First-principles data

Crystal & Symmetry & Method & Calculated energy band gap of an isolated layer [eV] \\
\hline
CuTe & P4/nmm & r²SCAN+rVV10 & 0.00 \\